| Crystal | Case | Theory | Remark | Arrhenius parameter E<sub>a</sub> for the rate constant from the adsorbed state at 250 °C [eV] | log10 of the rate constant from the adsorbed state in s⁻¹ at 250 °C | log10 of the reverse rate constant in s⁻¹ at 250 °C | lg of the reactive collision probability at the surface at 250 °C |
|---|---|---|---|---|---|---|---|
| amorphous Si<sub>3</sub>N<sub>4</sub> with 4.3 NH<sub>2</sub> and 4.3 NH per 100 Å² of surface | reaction N-H* + Ti(NMe2)4 → N-Ti(NMe2)3* + HNMe2 (Ti(NMe2)4 = tetrakis(dimethylamido)titanium) at a full inhibitor layer of acetic acid (bound by AcOH + NH2* → C2H3O2* + NH3; 4.3 per nm²), less one molecule per cell,, 1.16 nm² surface unit cell, gas-phase pressure of 10 Pa | transition-state theory on optB88-vdW//r²SCAN+rVV10 | not checked against measurements; from a constrained structure, not a true saddle; its edge-sharing tetrahedra may be unusually reactive; one patch of a glass that a learned potential made; the slab has a lower form; with estimated vibrations | 0.84 | 2.7 | 10.9 | -6.8 |